First-principles data

With TASK, we obtain for BeCrO₄ (beryllium chromate) in I4̄ a computed direct–fundamental bandgap difference (TASK) of 0.00 eV.
With TASK, we obtain for wurtzite beryllium oxide a computed direct–fundamental bandgap difference (TASK) of 0.00 eV.
With TASK, we obtain for WPO₄N in Pmc2₁ a computed direct–fundamental bandgap difference (TASK) of 0.06 eV.
Calculations on ZnSrOSe in P6₃mc with TASK yield a computed direct–fundamental bandgap difference (TASK) of 0.00 eV.
Calculations on TlP2ON3 in Ima2 with TASK yield a computed direct–fundamental bandgap difference (TASK) of 0.05 eV.
With TASK, we obtain for Cd₂LiBrCl₄ in P3̄m1 a computed direct–fundamental bandgap difference (TASK) of 0.00 eV.
With TASK, we obtain for K₂ZnBr₄ (potassium tetrabromozincate) in P2₁ a computed direct–fundamental bandgap difference (TASK) of 0.00 eV.
With TASK, we obtain for Ag₃Co(CN)₆ (silver hexacyanocobaltate) in P3̄1m a computed direct–fundamental bandgap difference (TASK) of 0.18 eV.
Calculations on LiSH in Ama2 with TASK yield a computed direct–fundamental bandgap difference (TASK) of 0.00 eV.
With TASK, we obtain for HgAg₂I₂Br₂ in C2 a computed direct–fundamental bandgap difference (TASK) of 0.00 eV.
With TASK, we obtain for ReTeS in F-43m a computed direct–fundamental bandgap difference (TASK) of 0.46 eV.
Calculations on Mg(SCN)2 in P21/c with TASK yield a computed direct–fundamental bandgap difference (TASK) of 0.34 eV.
Calculations on Na2O2 in Immm with TASK yield a computed direct–fundamental bandgap difference (TASK) of 0.24 eV.
Calculations on Au₂ZnBr₄ in Ima2 with TASK yield a computed direct–fundamental bandgap difference (TASK) of 0.28 eV.